Simulation summary

| Formula | Symmetry | Theory | Remark | Magnetic moment [μ_B/atom] |
|---|---|---|---|---|
| A15 triniobium germanide | - | r2SCAN meta-GGA | the magnetic order is undecided | 0.13 |
| NiCr2O7 | P21/c | r2SCAN+U | - | 0.00 |